First-principles data

Compound & Functional & Remark & Result \\
\hline
CaSe(100) [Fm-3m] with a Ca(100) [Fm-3m] overlayer & r2SCAN+rVV10 & this method failed a lab check: work of separation & work of separation per unit area 0.491 J/m² \\
R3m InSe(0001) on R-3m KLuS2(0001) & r2SCAN+rVV10 & - & work of separation per unit area 0.254 J/m²; smallest cross-interface atomic separation 3.47 Å; interfacial dipole 2.16 eV \\